First-principles data

Sc3Ga2N5 (R-3m), on the lattice of Sc3In2N5
functional: hybrid DFT (HSE06)
computed band gap: 2.10 eV

TiNiCuSi2 (I-4m2)
functional: MACE-MPA-0 (machine-learned potential)
formation energy: -0.49 eV per atom

MgGeTe2 (R-3m)
functional: DFT-PBEsol
bulk modulus: 53 GPa

H6O2ICl (R3m), -3% biaxial strain in the (0001) plane, other dimensions held
functional: rVV10
computed smallest direct gap: 4.155 eV